Simulation summary

We ran MACE-MPA-0 (machine-learned potential) on V_Se× (site 1 of 7) in TiPt3SSe7 in Pm, No. 6 (supercell size: 24 atoms, reference: pure elements) (remark: doubtful: it includes the strain energy of another functional's geometry) and found that its defect formation energy is 1.20 eV.

We ran r2SCAN meta-GGA on Pb2MoWO8 in I-4 and found that its polycrystalline transverse sound velocity is 1.869 km s⁻¹ and its θD from the mean sound velocity is 253.4 K.

When a sheet of 3R-MoS2 in R3m (2 layers) is calculated with DFT-LDA, the cleavage energy is 0.21 J m⁻².

When the (001) surface of monoclinic ZrO2 in P21/c (7.8 Å film) is calculated with DFT (PBEsol), the EA is 3.29 eV. Experimentally, ZrO2 (phase not stated) has an electron affinity of 2.5 eV.

When the (100) surface of Ir2B3 in C2/m (20.9 Å film) is calculated with DFT (PBE), the electron work function is 5.32 eV.

We ran HSE06 hybrid DFT on N_C (site 6 of 8) in HfSi7C8 in Pm, No. 6 (3.12% N doping) (remark: doubtful) and found that its net spin magnetic moment per cell is 0.500 Bohr magnetons and its largest on-site spin moment is 0.018 Bohr magnetons.

We ran DFT-LDA on the (11-20) surface of Cd2HgSeTe2 in P3m1 (4.5 Å film) (remark: doubtful: it includes the strain energy of another functional's geometry) and found that its surface formation energy is 0.34 J m⁻².

When Au_Ni (16-fold site) in HfNi5 in F-43m, No. 216 (substituted fraction x = 1/20) is calculated with DFT (PBE) (remark: doubtful: it includes the strain energy of another functional's geometry), the energy of substitution is -0.54 eV.

We ran HSE03 on the (11-20) facet of VSe in P63/mmc, No. 194 (t_film = 3.6 Å) (remark: not the ground state) and found that its largest on-site spin moment is 2.721 Bohr magnetons.

When the (11-20) facet of Zn5S3Se2 in R3m, No. 160 (t_film = 7.7 Å) is calculated with DFT (PBEsol), the ⟨dNN⟩ is 2.293 Å, the film thickness (nucleus to nucleus) is 6.345 Å and the minimum atomic pair distance r_min is 2.241 Å.

We ran DFT (PBEsol) on Al_Si in SiGe in R-3m, No. 166 (biaxially strained by -1% in the (0001) plane ({111} in cubic notation), 7.14% replaced by aluminum) and found that its unit cell dimension a is 3.893 Å, its c-axis length is 19.39 Å, its mean dopant-site bond length (CN = 4) is 2.435 Å and its per-atom volume change ΔV/V0 is 0.829 %.

When a 2D form of MoSeTe in Pm, No. 6 (1 ML) is calculated with PET-OMAD-S+D3(BJ) (machine-learned potential), the heat of formation is -0.28 eV atom⁻¹.